Calculated properties

hydrolysis of the In–P bond in the InP cluster model In(OH)2(H2O)-PH2 by H2O in aqueous solution, pure-water hydrolysis, 3 explicit water molecules added by LC-ωPBE-D3(BJ)/SMD//B3LYP-D4 (remark: this method missed its lab check; rough, as its top isn't a saddle; the metal has fewer neighbors than in many solids, so may react far more easily than its film; the metal may hold too few waters; ωB97M-V's barriers on metals are below measured ones) -> ΔG‡ at 25 °C (maximum rise in G from the reactants or any prior minimum) 95.3 kJ/mol, log₁₀(k_TST/s⁻¹) per bond (pure H₂O, 25 °C) -3.9
amorphous 1:3:2 indium-gallium-zinc oxide, O atom (neighbours Ga at 1.85 Å (which has 4 O), Ga at 1.88 Å (4 O), In at 2.12 Å (5 O); 2.57 Å from the defect) at an O vacancy (charge 0; the missing O was bonded to 1 In, 1 Ga and 1 Zn; nearest metals Zn at 1.5 Å, Ga at 1.6 Å, In at 2.5 Å, Ga at 3.1 Å and Ga at 3.1 Å), 1 eV smearing, energy calibration from the experimental ZnO peak position by r²SCAN with half a core hole (remark: such values missed their lab check; a learned potential made the glass) -> E_onset (O K-edge, σ = 0.25 Mb) 531.81 eV, center of gravity of the O K-edge absorption from 528 to 548 eV 538.94 eV, O K-edge XAS peak position (1st of 3 peaks) 535.0 eV, E_peak (O K-edge XAS, 2nd of 3 peaks) 538.3 eV, O K-edge absorption peak energy (3rd of 3 peaks) 546.9 eV